First-principles data

With one-shot HSE06 on r²SCAN+rVV10 orbitals and geometries, we obtain for a free-standing (110) film of 8 cation layers cut from monoclinic (P21/c) Hf0.5Zr0.5O2 (Hf and Zr in alternate planes, with 3 H2O taken up on each face per 38 Å² cell) (remark: this method missed its lab check; sensitive to the arrangement of H; the k-mesh can miss a band edge) an ionisation energy I from bulk E_v at the face with higher E_vac of 6.96 eV and a bulk-referenced IP of the surface with the lower vacuum energy of 6.85 eV.